Crystal & Case & Theory & Remark & Charge state of lowest formation energy for E_F from E_v to E_c of monolayer WSe2 [e] \\
\hline
O dangling bond (backed by one Al) with added H near the interface of amorphous Al2O3 on monolayer WSe2 & distance from interface 2 into the amorphous Al2O3: 1.0 Å & HSE06+D3(BJ) & one site in one model; shallow levels aren't counted; a lower structure may be missing & 0.00 \\